Computed values

ReMo3S8 [Pmm2, #25], +1.6% (010) biaxial strain by r2SCAN+D3(BJ) → maximum first-shell Re–neighbour separation r_max 2.399 Å, out-of-plane strain normal to (010) -0.768 %